Computed values

1. Ag1 Mn1 O2 (C2/m): TPSS (remark: not the ground state) magnetization M 1.00 μB/atom
2. Cr1 Ir3 (Pm-3m): optB86b-vdW magnetization M 0.30 μB/atom
3. Co4 Pd1 Pt3 (I4/mmm): LDA magnetization M 1.09 μB/atom
4. manganous oxide (MnO) (P63mc), on the lattice of CdO: HSE06 magnetization M 2.50 μB/atom